Simulation summary

ordered In0.75Ga0.25Sb (space group P-43m, no. 215); r2SCAN+rVV10; density 5.97 g/cm³; ΔE vs. competing phases 215 meV per atom; cohesive energy 2.76 eV per atom; DOS at the Fermi level 0.33 per eV per atom